{"formula": "Si3N4 on polar-face Al0.25Ga0.75N", "case": "N dangling bond (backed by two Si and one Ga) (charge 0; spin moment 1 μB; 1.3 Å into the amorphous Si3N4 from the interface at the metal face (0001) of Al0.25Ga0.75N; nearest its centre are N at 0.0 Å, Si at 1.7 Å and Si at 1.8 Å) in a stack", "xc": "PBEsol on HSE06 geometries", "remark": "atoms' shifts narrowly missed their lab check; one small model of the interface; the carrier is trapped on other atoms nearby", "initial-state contribution to the defect-induced Ga 2p binding-energy shift of an atom 3.1 Å from the defect's center [eV]": 0.13, "initial-state contribution to the defect-induced Al 2p binding-energy shift of an atom 3.2 Å from the defect's center [eV]": -0.14, "initial-state contribution to the defect-induced Si 2p binding-energy shift of an atom 3.5 Å from the defect's center [eV]": -0.33, "initial-state contribution to the defect-induced N 1s binding-energy shift of an atom 3.6 Å from the defect's center [eV]": -0.17}
{"formula": "pseudomorphic Al0.25Ga0.75N on GaN(0001)", "case": "N vacancy (charge -1; 1.0 Å into the Al0.25Ga0.75N from the interface at the Ga face (0001) of GaN; nearest its centre are Ga at 1.8 Å, Ga at 1.8 Å and Ga at 1.8 Å) in a stack", "xc": "PBEsol on HSE06 geometries", "remark": "atoms' shifts narrowly missed their lab check; one small model of the interface; the alloy is an ordered stand-in", "defect-induced ΔEB(Ga 2p) (initial state, averaged over 4 atoms 1.8 Å from the defect center) [eV]": -0.29, "initial-state contribution to the defect-induced N 1s binding-energy shift of an atom 3.0 Å from the defect's center [eV]": -0.19, "defect-induced ΔEB(N 1s) (initial state, averaged over 4 atoms 3.1 Å from the defect center) [eV]": -0.24, "initial-state contribution to the defect-induced Al 2p binding-energy shift of an atom 3.2 Å from the defect's center [eV]": -0.35, "defect-induced ΔEB(N 1s) (initial state, averaged over 2 atoms 3.2 Å from the defect center) [eV]": -0.46, "defect-induced chemical shift of the nitrogen 1s binding energy (initial state, one atom, lower-valued of 2 environments at 3.3 Å from the defect centre) [eV]": -0.64}
{"formula": "amorphous InGaZnO4 capped with amorphous Al2O3", "case": "O vacancy with added 2 H (charge +4; 6.3 Å into the amorphous InGaZnO4 from the interface; nearest its centre are Ga at 1.8 Å, O at 2.1 Å and O at 2.1 Å) in a stack", "xc": "PBEsol on HSE06 geometries", "remark": "atoms' shifts narrowly missed their lab check; one small model of the interface; includes a wider rearrangement of the stack; an unsure alignment; the passivant doesn't stay bonded at the defect", "initial-state contribution to the defect-induced Ga 2p binding-energy shift of an atom 1.8 Å from the defect's center [eV]": 0.58, "defect-induced chemical shift of the oxygen 1s binding energy (initial state, one atom, lower-valued of 2 environments at 2.1 Å from the defect centre) [eV]": 0.65, "initial-state ΔBE(O 1s) due to the defect (single atom, higher ΔBE of 2 site types 2.1 Å from defect center) [eV]": 0.83, "initial-state contribution to the defect-induced O 1s binding-energy shift of an atom 2.4 Å from the defect's center [eV]": 0.19, "initial-state contribution to the defect-induced Ga 2p binding-energy shift of an atom 2.4 Å from the defect's center [eV]": 0.78, "initial-state contribution to the defect-induced O 1s binding-energy shift of an atom 2.6 Å from the defect's center [eV]": 0.54}